Simulation summary

When Ba₂SrZn₃O₆ (C2, No. 5) is calculated with HSE06, the average distance from Ba to its 4 nearest neighbors is 2.655 Å and the average distance from Sr to its 4 nearest neighbors is 2.512 Å.